Formula & Case & Method & Remark & Result \\
\hline
methyl-terminated amorphous SiO2 (model SiOCH, 2.8 Si-CH3 nm⁻² and 1.4 OH nm⁻²) with MoOCl4 chemisorbed via O-H* + MoOCl4 → O-MoOCl3* + HCl & reaction MoOCl3* + H2 → MoHCl3(OH)*, in-plane cell area 1.45 nm² & ωB97M-V//r2SCAN+rVV10 & not checked against measurements; one patch of a glass that a learned potential made; the reference surface relaxed to a lower form; the slab may have a lower form & activation barrier (from the adsorbed state) 2.26 eV; transition-state energy (relative to the separated reactants) 2.17 eV; reaction energy (from the separated reactants to the adsorbed products, with the surface annealed) 0.57 eV \\
bare Si(100)-p(2×2) buckled-dimer surface & etch step (*Si)2(*SiCl)SiCl → (*Si)2SiCl2 + *Si (Cl moving from its neighbour; once the site has reacted with 1 Cl2), 1.18 nm² slab cell & RPBE//r2SCAN+rVV10 & r2SCAN+rVV10 missed its lab check on barriers & activation barrier 1.83 eV \\